DFT results

- Si(100)-(2×1) with F-saturated dimers (1 F on each dimer Si), one impact of a neutral 25 eV F atom, incident along the normal, aimed at a point 0.1 Å from the highest Si atom, on a line that passes 0.59 Å from F 1.5 Å above the top and 0.10 Å from Si at the top, slab at 0 K, at the moment of the greatest force on the projectile: r2SCAN+rVV10 on r2SCAN geometries (remark: not checked against measurements; one trajectory, not a mean) potential energy relative to the slab at rest and the projectile at infinity 7.10 eV